DFT results

At the HSE06 level, chalcopyrite As2GeZn shows a computed bandgap energy of 1.02 eV. Experiment gives it a band gap of 1.16 eV (thermal gap, extrapolated to 0 K, conductivity).
At the r²SCAN, Reuss's bound at 300 K level, AlB8Rh18Zn10 (P4/mbm, tetragonal) shows a bulk modulus (Reuss bound) at 300 K calculated with r²SCAN of 204.7 GPa.
According to r2SCAN, the (31-1) surface of In2Ni3O8 (C2/m, monoclinic) has an E_vac − E_VBM of 6.06 eV.
According to r2SCAN, rock-salt TiN (Fm-3m) has a ρλ product of 6.0 10⁻¹⁶ Ω m², a resistivity times electron mean free path along the axis where the product is smallest of 6.0 10⁻¹⁶ Ω m², a resistivity–mean free path product along the least favorable axis of 6.0 10⁻¹⁶ Ω m² and a degree of current spin polarization (negative when minority-spin dominated) of 0.00 %.
According to r2SCAN, Ga2O6Sr3 (R3c, rhombohedral) has a bulk modulus of 86 GPa.
At the r2SCAN level, Nb2RuTa2 (I4/mmm, tetragonal) shows a bulk modulus of 219 GPa.
At the band alignment in G0W0 (on r²SCAN's bands) level, the (010) surface of F5MgSb (C2/c, monoclinic) (remark: about 0.7 eV less on a face of like energy) shows a quasiparticle ionisation energy (IE) from G_0W_0 of 10.12 eV and a one-shot GW electron affinity at the most stable facet of 2.04 eV.
At the r2SCAN level, Ca2Cu2Ga (Immm) shows a ΔE_f of -0.30 eV per atom.
According to HSE06, SeTeZn2 (R3m, rhombohedral) has a computed smallest direct band-gap energy E_g,dir of 1.55 eV and a computed band gap including spin-orbit coupling of 1.26 eV. In experiments on ZnSe0.5Te0.5 (alloy, F-43m), the band gap is 2.3 eV and the band gap is 2.12 eV.
At the r2SCAN level, the (103) surface of CuNb5 (P4/mmm, tetragonal) shows a vacuum work function of 4.35 eV.
At the the RPA on formation and cohesion (on r²SCAN's orbitals) level, 1T-HfS2 (P-3m1) shows a formation energy from exact exchange plus RPA correlation (EXX+RPA) of -1.74 eV per atom and a cohesive energy E_coh from ACFDT-RPA of 5.68 eV per atom.
According to r2SCAN, the (101) surface of Si4V5 (Pnma, orthorhombic) has an E_surf of 1.95 J/m2.
At the r2SCAN level, β-AlF3 shows a total magnetic moment per atom of 0.00 Bohr magnetons per atom.
At the r2SCAN level, the (121) surface of Al4Tb (Imma, orthorhombic) shows an adsorption energy E_ads of O at the r2SCAN level of -2.082 eV.
At the r2SCAN level, the (1-10) surface of Fe3In3Si2 (P-1, triclinic) shows a vacuum work function of 4.20 eV.
According to HSE06, RuPS (P21/c) has a computed smallest direct band-gap energy E_g,dir of 2.33 eV.
At the r²SCANh level, Be8Cd7ZnSn16P32 (P-4) shows a ΔE_f of -0.23 eV per atom.
At the r²SCAN+rVV10 level, the (110) surface of Li4CuAgGe2 (I-42d) shows an E_surf of 1.07 J/m2.
At the r²SCAN+rVV10 level, AuCuSe4SnZn (I-4, tetragonal) shows a total magnetic moment per atom of 0.00 Bohr magnetons per atom.
According to the study of a defect in HSE06 (in r²SCAN+rVV10's lattice), Co on Zn's site in MgZn2Te3 (Cc) has an acceptor transition level of the defect above the valence band maximum (HSE06) of 1.85 eV and a depth of the deepest CTL from the closest band edge (HSE06 hybrid functional) of 0.74 eV.
At the DD-r²SCANH with spin-orbit coupling level, Al2BiP (I-42d, tetragonal) shows a computed bandgap energy of 1.30 eV.
At the r2SCAN level, the (021) surface of Si4Ti5 (Pnma, orthorhombic) shows an E_surf of 2.11 J/m2.
According to r²SCAN+rVV10, Al2Mg2Se3Te2 (P-3m1, trigonal) has a total magnetic moment per atom of 0.00 Bohr magnetons per atom.
At the r2SCAN level, the (100) surface of CaFe2O4-type NaO4Ru2 shows an E_surf of 1.14 J/m2.